{"compound": "α-aluminium oxide", "space_group": "R-3c", "system": "complex formed by substitutional Zn on the Al site and a vacancy on the O sublattice, in its lowest form at each charge", "method": "DFT-r2SCAN", "remark": "not checked against measurements", "trace of the relaxation volume tensor for q = -1, EF at the VBM [Å^3]": 2.7, "relaxation volume ΔV_rel of the -1 charge state, Fermi energy at the conduction band edge [Å^3]": -5.3, "biaxial strain coefficient of the formation energy ((001) plane, tensile strain positive) in charge state -1, Fermi energy at the valence-band maximum [meV/%]": -131, "strain derivative of the defect formation energy for uniaxial stress along [100] (tensile strain positive), charge state -1, EF at the VBM, minimum over defect orientations [meV/%]": -78, "strain coefficient of the formation energy (tension positive) for uniaxial loading along [100] with free lateral relaxation, most positive over orientations, charge -1, Fermi level at EV [meV/%]": -8}
{"compound": "monoclinic hafnium dioxide", "space_group": "P2_1/c", "system": "complex formed by substitutional Sn on the Hf site and the N interstitial, in its lowest form at each charge", "method": "DFT-r2SCAN", "remark": "not checked against measurements", "trace of the relaxation volume tensor for q = -1, EF at the VBM [Å^3]": 4.3, "relaxation volume ΔV_rel of the -1 charge state, Fermi energy at the conduction band edge [Å^3]": 3.4, "biaxial strain coefficient of the formation energy ((001) plane, tensile strain positive) in charge state -1, Fermi energy at the valence-band maximum [meV/%]": -149, "dE_f/dε (uniaxial stress ∥ [100], tensile ε > 0, q = -1, EF = E_VBM) [meV/%]": -46}